| compound | case | functional | remark | energy gain per atom on clustering of isolated adatoms (positive if clustering is favorable) [eV] | energy per atom relative to the bulk metal [eV] | per-atom atomization energy of the supported cluster, to free atoms and the bare surface [eV] |
|---|---|---|---|---|---|---|
| a 2-atom Ru cluster on 4H-SiC(0001), with one H on each top Si atom | lowest form found, including any reaction with the surface | PBEsol | the same calculation in r2SCAN+rVV10 missed its lab check; it reacts with the surface, and a lower structure may well be missing | 1.41 | 2.17 | 5.60 |